N$_{8}$Y$_{5}$Zr$_{3}$ (R$\bar{3}$m, No. 166), $\mathrm{Bi_{Zr}}$ center, 1 out of 6 by r2SCAN+D3(BJ)+SOC -> DOS within ~0.4 eV of E$_{F}$ 0.182 states/eV per atom
Ge$_{2}$SiTa$_{3}$V$_{3}$ (P$\bar{6}$2m, No. 189) by MS2 (remark: doubtful: it includes the strain energy of another functional's geometry) -> E$_{f}$ -0.47 eV per atom
BiLi$_{4}$Sb$_{3}$Sr$_{4}$ (I4mm, No. 107) by HSE06 -> calculated band-gap energy 1.24 eV
Y3AuZn2 (P-3m1), (11-20) surface, 12.5 Å film by PBEsol -> specific surface energy 1.14 J m⁻²
C$_{2}$HfZr$_{3}$ (P$\bar{3}$m1, No. 164), $\mathrm{Ta_{Hf}}$ center, doped with 16.7% tantalum by r²SCAN -> lattice parameter along the a axis 6.615 Å, c lattice constant 5.394 Å, mean dopant-site bond length (CN = 3) 2.177 Å, relative change in mean atomic volume -0.928 %
(100)-oriented Al$_{2}$AuLaPt surface (P4/nmm, No. 129), thickness t = 8.7 Å by r2SCAN+SOC -> DOS within ~0.2 eV of E$_{F}$ 0.607 states/eV per atom
Mn3Fe3Ni4 (P4/mmm) by MEAM (force field) (remark: without LO-TO splitting) -> highest phonon wavenumber at q = 0 (without LO–TO splitting) 265 cm-1
(110)-oriented InNiY$_{2}$ surface (P4/mmm, No. 123), thickness t = 4.8 Å by HSE06 -> calculated band-gap energy 0.00 eV
D022 Pd$_{3}$Ta (I4/mmm, No. 139), $\mathrm{Sn_{Ta}}$ center, doped with 11.1% tin by r²SCAN -> lattice parameter along the a axis 3.910 Å, c lattice constant 7.992 Å, mean dopant-site bond length (CN = 12) 2.828 Å, relative change in mean atomic volume 0.598 %
Pt$_{6}$Rh$_{2}$Ru (C2/m, No. 12) by r2SCAN+SOC -> volume 14.7 A^3/atom
Ti6CuGa2 (P-62m), neutral Ti vacancy (12-fold site), 27-atom cell by r2SCAN+D3(BJ)-ATM -> DOS within ~0.4 eV of E$_{F}$ 1.107 states/eV per atom
Cs2Li2HfSe4 (C222), neutral Li-on-Hf antisite, 36-atom cell by DD-RSH-CAM -> net spin magnetic moment per cell 3 Bohr magnetons, highest spin moment of any atom 0.522 Bohr magnetons
Al$_{3}$As$_{5}$In$_{2}$ (Cm, No. 8) by LDA -> calculated min. direct gap 0.719 eV
AlAs$_{2}$Ga$_{5}$PSb$_{3}$ (Cm, No. 8) by MACE-MPA-0 (machine-learned potential) -> K$_{0}$ 55 GPa
CuPt$_{2}$Ti (I4/mmm, No. 139) by MACE-MPA-0 (machine-learned potential) -> volume 14.5 A^3/atom
TaP (I41md), Br substituting for P, 1 in 18 by r²SCAN -> lattice parameter along the a axis 3.335 Å, c lattice constant 11.40 Å, mean dopant-site bond length (CN = 6) 2.618 Å, relative change in mean atomic volume 0.588 %
Cu$_{2}$NiRh (R$\bar{3}$m, No. 166) by r²SCAN -> lattice parameter along the a axis 2.583 Å, c lattice constant 24.86 Å, density 10.01 g/cm^3, mean nearest-neighbour distance 2.508 Å, minimum interatomic distance 2.483 Å
1T-Te$_{2}$Zr (P$\bar{3}$m1, No. 164), $\mathrm{Pb_{Zr}}$ center, doped with 5.56% lead by HSE12s -> DOS within ~0.4 eV of E$_{F}$ 0.203 states/eV per atom
NZnZr$_{2}$ (R$\bar{3}$m, No. 166), $\mathrm{Ti_{Zr}}$ center, 1 out of 14 by HSE12s -> DOS within ~0.4 eV of E$_{F}$ 0.368 states/eV per atom
Cd$_{3}$S$_{2}$Te$_{2}$Zn (Pmm2, No. 25), neutral $\mathrm{Te_{Cd}}$ center (next to 4 S), calculated in a cell of 32 atoms by HSE06 -> calculated widest band gap in the vicinity of the Fermi level 0.883 eV, calculated gap between the highest occupied and lowest unoccupied levels 0.883 eV, net spin magnetic moment per cell 2 Bohr magnetons, highest spin moment of any atom 0.724 Bohr magnetons
(0001)-oriented PdPt$_{3}$ surface (P6$_{3}$/mmc, No. 194), thickness t = 9.3 Å by HISS -> calculated band-gap energy 0.00 eV
Nb2Co (I4/mcm), (101) surface, 9.6 Å film by r²SCAN -> mean nearest-neighbour distance 2.497 Å, separation of the film's two opposite outermost atomic planes 8.121 Å, minimum interatomic distance 2.391 Å
Ge$_{2}$SbTe$_{4}$ (P$\bar{1}$, No. 2), $\mathrm{I_{Te}}$ center (5-fold site), 1 out of 20 by r²SCAN (remark: doubtful: it includes the strain energy of another functional's geometry) -> substitution energy -0.62 eV
As$_{4}$Ga$_{2}$In$_{3}$P (Cm, No. 8), neutral $\mathrm{Ga_{In}}$ center (next to 2 As and 2 P), calculated in a cell of 30 atoms by DD-r2SCANH -> calculated widest band gap in the vicinity of the Fermi level 0.879 eV, calculated gap between the highest occupied and lowest unoccupied levels 0.879 eV